Calculated properties

r2SCAN+rVV10 gives polar orthorhombic (Pca21) Hf0.5Zr0.5O2 with Sr on 6.25% of the cation sites and compensating vacancies on 3.12% of the O sites ((001) growth plane, 0% biaxial strain, disorder represented by a single quasi-random Hf15Zr15Sr2O62 supercell) a V per cation of 34.02 Å³, an avg. polar displacement of anions vs. ideal fluorite lattice sites of 0.277 Å and a mean in-plane stress (tensile positive) of 0.1 GPa.
r2SCAN+rVV10 predicts that 12.5 cat.% Ta-doped tetragonal ZrO2 (P42/nmc) with compensating vacancies on 3.12% of cation sites (unstressed, disorder represented by a single Zr27Ta4O64 quasirandom cell) has a V per cation of 33.47 Å³.